Computed values

When rock-salt MgTe (+1% equibiaxial strain in (001)) is calculated with WC, the strain energy is 1.665 meV/atom and the mean in-plane stress (negative in compression) is 1.045 GPa.